formula & symmetry & method & result \\
\hline
Re$_{2}$VNbBa$_{2}$O$_{14}$ & R3, rhombohedral & DFT (r2SCAN) & flatness of the equilibrium shape 1 \\
wurtzite MgTe & P6$_{3}$mc, hexagonal & r²SCAN+rVV10 & flatness of the equilibrium shape 1; mean surface energy of the equilibrium shape 0.49 J/m²; formation energy of a 5 nm particle -0.897 eV per atom \\
CsSbTe$_{2}$ & R3m, rhombohedral & r²SCAN+rVV10 & flatness of the equilibrium shape 1; elongation of the equilibrium shape 1.13 \\
Al$_{2}$GaZn$_{4}$Li$_{3}$Si$_{10}$S$_{10}$ & C2/m, monoclinic & r²SCAN+rVV10 & flatness of the equilibrium shape 2.79; share of the equilibrium shape on its main form of face 61 %; mean surface energy of the equilibrium shape 0.62 J/m² \\